DFT results

MnZnF4 in P21212 by GGA-PBEsol => magnetic moment 0.83 μB/atom
CuFe5Se8 in F-43m by AM05 (remark: doubtful) => magnetic moment 0.19 μB/atom
SmMn2Ga2 in I4/mmm by HSE (remark: not the ground state) => magnetic moment 2.51 μB/atom
GdAu2Mg in Fm-3m, on the lattice of GdAu2Li by TASK => magnetic moment 1.85 μB/atom
GeNi6Ga in P4/mmm by r²SCAN => magnetic moment 0.17 μB/atom
SrCrO2 in P4/mmm, +2% biaxial strain parallel to (100), zero out-of-plane strain by vdW-DF2 => magnetic moment 0.00 μB/atom
Co2Cu7 in P-31m by LDA => magnetic moment 0.30 μB/atom
pyrite-type NiF2, up-up-down-down antiferromagnetic order by WC => magnetic moment 0.00 μB/atom
cubic double perovskite Pb2CoWO6 by r²SCAN => magnetic moment 0.30 μB/atom
MnFe8Pt2Pd in Amm2, [001], [010] shear strain component = +4.5% by EV93 (remark: not the ground state) => magnetic moment 2.26 μB/atom
MnS2 in Fd-3m by HSE => magnetic moment 1.00 μB/atom
ScCu2TaO6 in R3 by r²SCAN => magnetic moment 0.05 μB/atom
RhMn3Ag2 in Amm2 by HISS (remark: not the ground state) => magnetic moment 2.34 μB/atom
ZrVS3Se in Pm, -0.75% uniaxial strain along [010] by HISS (remark: doubtful: the run may have ended in a false, metastable or unconverged electronic or spin state) => magnetic moment 0.20 μB/atom
CrCu3 in Pmmn by GGA-PBEsol (remark: not the ground state) => magnetic moment 0.85 μB/atom
Ru2Ir9Co in P4/mmm, +2.4% biaxial strain in the (001) plane, other dimensions held by r²SCAN (remark: doubtful) => magnetic moment 0.19 μB/atom